crystal	case	functional	remark	energy change from the bare film (per HCl taken up, negative if favorable) [eV]
substrate-free HfO2 film with a thickness of 8 cation layers, cut parallel to the (101) plane of the polar Pca21 crystal	polar axis along c, 1 HCl adsorbed on each surface per 36 Å² cell	r²SCAN on r²SCAN+rVV10 geometries	not checked against measurements; includes the effect of the field from its faces' net charge; the bare film is only metastable; it may have no barrier to the lower form; only metastable	-2.792